Calculated properties

DFT (LDA) run on noncentrosymmetric orthorhombic Pca2₁ polymorph of ZrO₂, (101) film, -1% biaxial strain, homogeneous switching with exchange of the polar and spacer layers (remark: not checked against measurements) finished: spontaneous polarization (half the charge switched along c) = 58.8 μC/cm²
DFT (LDA) run on Y-doped wurtzite AlN with Y on 33.3% of cation sites, uniform switching path through layered-hexagonal, (0001) film, ε_biax = +1%, one quasirandom Al₃₂Y₁₆N₄₈ cell finished: spontaneous polarization (half the charge switched along c) = 99.2 μC/cm²